α-cristobalite SiO2(101) with 4.9 single silanols per nm², band of the rock of CH3 bonded to N (mixed with the bend of NH bonded to C and Hf; the lower in wavenumber of 2 such; one mode per cell) at the reacting site after the step O-HfCl3* + MeNH2 → O-HfCl2(NHMe)* + HCl (earlier: HfCl4 binds at O-H and loses Cl as HCl), 1.6 nm² cell
functional: r2SCAN+rVV10
remark: not checked against measurements; the product may have lower forms
infrared intensity I$_⊥$ (per cell, field perpendicular to the surface plane): 39 km/mol

clean (110) surface of molybdenum, band of the antisymmetric stretch of H bonded to Mo and Si (mixed with the symmetric stretch of H bonded to Mo and Si; one mode per cell) at the reacting site after the step SiH3* → SiH2* + H* (earlier: SiH4 dissociates at its bond to H), 1.1 nm² cell
functional: DFT-PBEsol
remark: not checked against measurements; the product may have lower forms
infrared intensity I$_⊥$ (per cell, field perpendicular to the surface plane): 0.6 km/mol

Si(100)-(2×1):H,OH (one of each per dimer, OH at the same end of every dimer in a row), band of the Hf-O stretch of O bonded to Hf and Si (mixed with the motion of the slab's own bonds; Si-O stretch of O bonded to Hf and Si; one mode per cell) at the reacting site after the step O-H* + Hf(NEtMe)4 → O-Hf(NEtMe)3* + HNEtMe, 1.2 nm² cell
functional: r2SCAN+rVV10
remark: not checked against measurements; the product may have lower forms
infrared intensity I$_⊥$ (per cell, field perpendicular to the surface plane): 8.3 km/mol

β-Si3N4(0001) with 6.0 NH2 and 6.0 NH per nm², band of the bend of NH bonded to two Si (the higher in wavenumber of 2 such; 2 modes per cell) at the reacting site before the step N-H* + MoF6 → N-MoF5* + HF, 1.5 nm² cell
functional: r2SCAN+rVV10
remark: not checked against measurements; other bonds also changed, which the equation doesn't show
infrared intensity I$_⊥$ (per cell, field perpendicular to the surface plane): 30 km/mol

saturated AlN(10$\bar{1}$0) with one Al–NH$_2$ bond per topmost Al and one N–H bond per topmost N, band of the rock of NH2 bonded to Al (mixed with the Al-N stretch of NH2 bonded to Al; 4 modes per cell) at the reacting site after the step N-H* + N-Hf(NH2)3* → (N)2Hf(NH2)2* + NH3 (earlier: HfCl4 binds at N-H and loses Cl as HCl, then NH3 replaces the grafted group's Cl with NH2, releasing HCl (three times)), 0.9 nm² cell
functional: DFT-PBEsol
remark: not checked against measurements; the product may have lower forms; rough, from few k-points
in-plane IR intensity per cell (x + y): 590 km/mol

H-saturated Ge(100)-2×1 (two H per dimer, one on each Ge), band of the antisymmetric Si-C stretch of CH3 bonded to Si (mixed with the rock of CH3 bonded to Si; 2 modes per cell) at the reacting site after the step Ge-H* + SiMe3(NMe2) → Ge-SiMe3* + HNMe2, 1.3 nm² cell
functional: rev-vdW-DF2
remark: not checked against measurements; the product may have lower forms
infrared intensity I$_⊥$ (per cell, field perpendicular to the surface plane): 0.5 km/mol

hydroxylated α-Al2O3(0001), with 15.3 bridging OH per nm², band of the bend of OH bonded to two Al (the highest in wavenumber of 4 such; one mode per cell) at the reacting site after the step O-H* + Si(nPr)Cl3 → O-Si(nPr)Cl2* + HCl, 1.4 nm² cell
functional: DFT-PBEsol
remark: not checked against measurements; the product may have lower forms
infrared intensity I$_⊥$ (per cell, field perpendicular to the surface plane): 2.4 km/mol

amorphous InGaZnO4 with 6.9 OH per nm², band of the Al-O stretch of O bonded to Al, In and Zn (mixed with the skeletal bend at Al bonded to Cl and three O; Zn-O stretch of O bonded to Al, In and Zn; the lower in wavenumber of 2 such; one mode per cell) at the reacting site after the step O-H* + O-AlCl2* → (O)2AlCl* + HCl (earlier: AlCl3 monomer binds at O-H and loses Cl as HCl), 1.2 nm² cell
functional: DFT-PBEsol
remark: not checked against measurements; one small patch, and a learned potential made the glass; other bonds also changed, which the equation doesn't show; the product may have lower forms; rough, from few k-points
in-plane IR intensity per cell (x + y): 390 km/mol

bare Al(111), band of the skeletal bend at C bonded to three C and Ru (mixed with the rock of CH3 bonded to C; the higher in wavenumber of 2 such; one mode per cell) at the reacting site after the step Ru(dmbd)(CO)3 → Ru(dmbd)(CO)2* + CO* (dmbd = 2,3-dimethylbutadiene), 1.1 nm² cell
functional: r2SCAN+rVV10
remark: not checked against measurements; the product may have lower forms
infrared intensity I$_⊥$ (per cell, field perpendicular to the surface plane): 0.0 km/mol

bare Ru(0001), band of the rock of CH2 bonded to N and Ru (mixed with the twist of CH2 bonded to N and Ru; one mode per cell) at the reacting site after the step NMe2* → MeN=CH2* + H* (earlier: NMe2 is adsorbed alone), 1.0 nm² cell
functional: rev-vdW-DF2
remark: not checked against measurements; the product may have lower forms
infrared intensity I$_⊥$ (per cell, field perpendicular to the surface plane): 0.0 km/mol

hydroxylated monoclinic HfO2(-111), with 2.3 terminal OH and 2.3 bridging OH per nm², band of the torsion of OH bonded to Hf (mixed with the motion of the slab's own bonds; one mode per cell) at the reacting site before the step O-H* + TaCl5 → O-TaCl4* + HCl, 1.3 nm² cell
functional: rev-vdW-DF2
remark: not checked against measurements; less sure, as it couples to atoms that were held
infrared intensity I$_⊥$ (per cell, field perpendicular to the surface plane): 17 km/mol

Ir(111), with a quarter layer of O in fcc hollows (2×2), band of the bend of CH bonded to two C and Ru (mixed with the skeletal bend at CH bonded to two C and Ru; the 6th highest in wavenumber of 7 such; 11 modes per cell) at the reacting site after the step RuCp2 → C10H9Ru* + H* (RuCp2 dissociates at a C-H bond of a ring), 1.0 nm² cell
functional: DFT-PBEsol
remark: not checked against measurements; the product may have lower forms
infrared intensity I$_⊥$ (per cell, field perpendicular to the surface plane): 10 km/mol

GaN(0001) covered by 3/4 ML OH + 1/4 ML H$_2$O at Ga atop sites, band of the Ga-O stretch of OH2 bonded to Ga (mixed with the torsion of OH bonded to Ga; 4 modes per cell), 1.0 nm² cell
functional: r2SCAN+rVV10
remark: not checked against measurements; the slab has an unscreened polarization field
infrared intensity I$_⊥$ (per cell, field perpendicular to the surface plane): 17 km/mol

bare InP(110) surface, band of the antisymmetric C-H stretch of CH3 bonded to Si (6 modes per cell) at the reacting site after the step SiMe3(NMe2) → SiMe3* + NMe2*, 1.5 nm² cell
functional: rev-vdW-DF2
remark: not checked against measurements; the product may have lower forms
infrared intensity I$_⊥$ (per cell, field perpendicular to the surface plane): 13 km/mol

ZB ZnS(110) at a coverage of 1 H$_2$S per top-layer Zn (2/3 as H$_2$S*, 1/3 as SH* + H*), band of the S-H stretch of hydrogen-bonded SH2 bonded to Zn (the higher in wavenumber of 2 such; one mode per cell) at the reacting site before the step S-H* + HfCl4 → S-HfCl3* + HCl, 1.2 nm² cell
functional: rev-vdW-DF2
remark: not checked against measurements
infrared intensity I$_⊥$ (per cell, field perpendicular to the surface plane): 36 km/mol

Si0.5Ge0.5(100), with OH on each dimer's Si and H on its Ge, on alternate sides of the row, band of the antisymmetric Mo-O stretch of O bonded to Mo (one mode per cell) at the reacting site after the step O-H* + MoO2Cl2 → O-MoO2Cl* + HCl, 1.2 nm² cell
functional: r2SCAN+rVV10
remark: not checked against measurements; one random arrangement of the alloy; the product may have lower forms
infrared intensity I$_⊥$ (per cell, field perpendicular to the surface plane): 0.8 km/mol